DFT results

- MgAs4(100) on WS2(0001): r2SCAN+rVV10 with HSE06 band edges VBO (MgAs4 relative to WS2) 0.333 eV, CBO (MgAs4 relative to WS2) 0.232 eV
- LaYO3(110) on RbO(011), coincidence cell 3: r2SCAN+rVV10 with HSE06 band edges VBO (LaYO3 relative to RbO) -1.39 eV, CBO (LaYO3 relative to RbO) 1.46 eV
- CdP2(100) on Cu2CdSnS4(103): r2SCAN+rVV10 with HSE06 band edges VBO (CdP2 relative to Cu2CdSnS4) -0.0368 eV, CBO (CdP2 relative to Cu2CdSnS4) 1.01 eV
- HfSiO4(101) on HgCdTe2(100) [zincblende (110)]: r2SCAN+rVV10 with HSE06 band edges VBO (HfSiO4 relative to HgCdTe2) -3.08 eV, CBO (HfSiO4 relative to HgCdTe2) 3.77 eV
- BeO(11-20) on BP(100), coincidence cell 2: r2SCAN+rVV10 with HSE06 band edges VBO (BeO relative to BP) -4.42 eV, CBO (BeO relative to BP) 3.22 eV
- P21/m Zn3Mo2O9(001) on P63mc CdSe(11-20): r2SCAN+rVV10 with HSE06 band edges VBO (Zn3Mo2O9 relative to CdSe) -1.32 eV, CBO (Zn3Mo2O9 relative to CdSe) 1.63 eV
- Pa-3 MgTe2(110) on Pbcn Rh2O3(001): r2SCAN+rVV10 with HSE06 band edges VBO (MgTe2 relative to Rh2O3) 0.476 eV, CBO (MgTe2 relative to Rh2O3) -0.345 eV
- LiRhO2(10-14) on Si(100), coincidence cell 2: r2SCAN+rVV10 with HSE06 band edges VBO (LiRhO2 relative to Si) -1.04 eV, CBO (LiRhO2 relative to Si) 1.23 eV
- SrBi2Ta2O9(100) on SnF4(001): r2SCAN+rVV10 with HSE06 band edges VBO (SrBi2Ta2O9 relative to SnF4) 3.87 eV, CBO (SrBi2Ta2O9 relative to SnF4) 2.07 eV
- Ama2 Sr2GeSe4(010) on F-43m LiAlGe(110): r2SCAN+rVV10 with HSE06 band edges VBO (Sr2GeSe4 relative to LiAlGe) -2.66 eV, CBO (Sr2GeSe4 relative to LiAlGe) -0.350 eV
- P-62m CaP(10-10) on Fd-3m Ge(110): r2SCAN+rVV10 with HSE06 band edges VBO (CaP relative to Ge) -0.859 eV, CBO (CaP relative to Ge) -0.503 eV
- CaMg2As2(0001) on SnTe(111): r2SCAN+rVV10 with HSE06 band edges VBO (CaMg2As2 relative to SnTe) -0.745 eV, CBO (CaMg2As2 relative to SnTe) 0.843 eV
- hexagonal MoTe2(0001) on GeF2(101): r2SCAN+rVV10 with HSE06 band edges VBO (MoTe2 relative to GeF2) 2.17 eV, CBO (MoTe2 relative to GeF2) -1.76 eV
- SrTa2O6(100) on trigonal SiO2(10-10): r2SCAN+rVV10 with HSE06 band edges VBO (SrTa2O6 relative to SiO2) 0.809 eV, CBO (SrTa2O6 relative to SiO2) -2.25 eV
- Ca3SnO(110) on La2O2Se(01-11): r2SCAN+rVV10 with HSE06 band edges VBO (Ca3SnO relative to La2O2Se) 3.17 eV, CBO (Ca3SnO relative to La2O2Se) 0.152 eV
- Sr3P4(110) on CuInS2(110): r2SCAN+rVV10 with HSE06 band edges VBO (Sr3P4 relative to CuInS2) 0.303 eV, CBO (Sr3P4 relative to CuInS2) 0.615 eV
- cubic GeTe(100) on 6H SiC(10-10): r2SCAN+rVV10 with HSE06 band edges VBO (GeTe relative to SiC) 2.01 eV, CBO (GeTe relative to SiC) -0.625 eV
- Ca2SiO4(010) on trigonal SiO2(10-10), coincidence cell 3: r2SCAN+rVV10 with HSE06 band edges VBO (Ca2SiO4 relative to SiO2) 1.59 eV, CBO (Ca2SiO4 relative to SiO2) -0.347 eV
- BeS(110) on hexagonal Si3N4(10-10): r2SCAN+rVV10 with HSE06 band edges VBO (BeS relative to Si3N4) 0.269 eV, CBO (BeS relative to Si3N4) -1.44 eV
- Cu2CdSnS4(103) on ScAl3N4(010) [wurtzite (11-20)]: r2SCAN+rVV10 with HSE06 band edges VBO (Cu2CdSnS4 relative to ScAl3N4) 1.44 eV, CBO (Cu2CdSnS4 relative to ScAl3N4) -2.53 eV
- NbRuSb(100) on tetragonal BaTiO3(100): r2SCAN+rVV10 with HSE06 band edges VBO (NbRuSb relative to BaTiO3) 2.71 eV, CBO (NbRuSb relative to BaTiO3) 0.423 eV
- Sb2Se3(101) on BaTi2O5(10-1): r2SCAN+rVV10 with HSE06 band edges VBO (Sb2Se3 relative to BaTi2O5) 1.62 eV, CBO (Sb2Se3 relative to BaTi2O5) -0.611 eV
- R-3m KLaTe2(11-20) on R-3m Bi2Te3(0001): r2SCAN+rVV10 with HSE06 band edges VBO (KLaTe2 relative to Bi2Te3) 0.343 eV, CBO (KLaTe2 relative to Bi2Te3) 2.04 eV
- I-42m Cu2HgGeS4(103) on I-42d CuInS2(103): r2SCAN+rVV10 with HSE06 band edges VBO (Cu2HgGeS4 relative to CuInS2) 0.0499 eV, CBO (Cu2HgGeS4 relative to CuInS2) -0.0551 eV
- Ca3BiN(100) on CaTe(100): r2SCAN+rVV10 with HSE06 band edges VBO (Ca3BiN relative to CaTe) 1.27 eV, CBO (Ca3BiN relative to CaTe) -0.0492 eV
- NiCl2(0001) on Ba3Nb2O8(0001): r2SCAN+rVV10 with HSE06 band edges VBO (NiCl2 relative to Ba3Nb2O8) -2.14 eV, CBO (NiCl2 relative to Ba3Nb2O8) -4.09 eV
- Fm-3m BaS(100) on P-3m1 CaMg2N2(0001): r2SCAN+rVV10 with HSE06 band edges VBO (BaS relative to CaMg2N2) -1.61 eV, CBO (BaS relative to CaMg2N2) -1.85 eV
- Ba2In2O5(100) on cubic CdSe(100): r2SCAN+rVV10 with HSE06 band edges VBO (Ba2In2O5 relative to CdSe) 0.723 eV, CBO (Ba2In2O5 relative to CdSe) 1.51 eV
- LiZnP(110) on BiGaO3(001): r2SCAN+rVV10 with HSE06 band edges VBO (LiZnP relative to BiGaO3) 2.41 eV, CBO (LiZnP relative to BiGaO3) 1.32 eV
- polar orthorhombic ZrO2(210) on CuGaS2(101): r2SCAN+rVV10 with HSE06 band edges VBO (ZrO2 relative to CuGaS2) -3.30 eV, CBO (ZrO2 relative to CuGaS2) 0.0214 eV
- R-3m MgAl2Se4(0001) on Fd-3m Ge(100), fit 2: r2SCAN+rVV10 with HSE06 band edges VBO (MgAl2Se4 relative to Ge) -1.30 eV, CBO (MgAl2Se4 relative to Ge) -0.0131 eV
- ScVO4(110) on ZnO(11-20): r2SCAN+rVV10 with HSE06 band edges VBO (ScVO4 relative to ZnO) -1.55 eV, CBO (ScVO4 relative to ZnO) 0.0675 eV